At the SevenNet-0 (machine-learned potential) level, trigonal Cd1 Ga2 Hf1 O6 [P-3m1] shows a volume of 12 Å³/atom.
According to BEEF-vdW, the tetragonal Rh1 Sn2(101) surface [I4/mcm] (8.5 Å thick film) has a work function of 4.6 eV.
According to DFT-PBEsol, the rhombohedral Ga1 Mg1 Ni1 Sr1(11-20) surface [R3m] (4.2 Å thick film) (remark: doubtful) has a density of states within about 0.2 eV of the Fermi level of 0.872 states/eV per atom.
At the DFT (r2SCAN) level, the (101) surface of VCu2 [I4/mmm] (9.8 Å film) shows a mean distance to the nearest neighbour of 2.449 Å, a distance between the film's outermost nuclei of 8.882 Å and a shortest distance between two atoms of 2.375 Å.
According to PET-MAD-S 1.6 (machine-learned potential), magnesium-site gold (Au_Mg) (14-fold site) in tetragonal Ag1 Ba4 Mg3 [P4/mmm] (site fraction 1/12) has a substitution energy of -1.3 eV.
According to DFT (r2SCAN), copper-site cadmium (Cd_Cu) in tetragonal Cu2 Hg1 Sn1 Te4 [I-42m] (site fraction 1/8) has a lattice constant a of 6.322 Å, a lattice constant c of 12.46 Å, a mean distance from the doped site to its 4 nearest neighbours of 2.827 Å and a change in volume per atom of 2.780 %.
At the DFT (r2SCAN) level, Na3AlAs2 [Ibam] shows a computed widest gap near the Fermi level of 1.488 eV and a computed gap between filled and empty levels of 1.488 eV.
According to DFT (r2SCAN), a neutral iridium antisite on the zinc site (Ir_Zn) in rhombohedral Ir3 Y2 Zn1 [R-3m] (24-site supercell) has a density of states within about 0.4 eV of the Fermi level of 0.633 states/eV per atom.